Calculated properties

## amorphous Al2O3 with 7.2 F per nm², surface Al atom (bonded to 4 O and 2 F; 2.7 Å below the surface's top heavy atom)
PBEsol ΔSCF on r²SCAN+rVV10 geometries results
remark: its lab check passed, but had no case like this; one small patch, and a learned potential made the glass; the surface is metastable, as it has a lower form
core-level Al 2p3/2 binding-energy shift (relative to the substrate's own line): 0.71 eV